First-principles data

Within r2SCAN on HSE06 geometries, the Sc_Al–C_N center in w-aluminium nitride (charge 0, spin 1/2, about C3v symmetry, nucleus: Al with 4 N at 1.88 to 1.89 Å, 4.24 Å from the atom with the most spin, mean of 6 alike) (remark: the isotropic part lacks core polarization) is found to have a ²⁷Al Fermi contact coupling A_iso of 0.70 MHz and a ²⁷Al anisotropic hyperfine constant b (A∥ = a + 2b) of 0.51 MHz.

Within r2SCAN on HSE06 geometries, C on Al's site next to Zr on Al's site in α-Al2O3 (R-3c) (charge -1, spin 1/2, about C1 symmetry, nucleus: Al with 6 O at 1.81 to 1.97 Å, 2.68 Å from the atom with the most spin) (remark: this charge is never the stable one; the isotropic part lacks core polarization) is found to have a ²⁷Al Fermi contact coupling A_iso of 62.2 MHz and a ²⁷Al anisotropic hyperfine constant b (A∥ = a + 2b) of 2.87 MHz.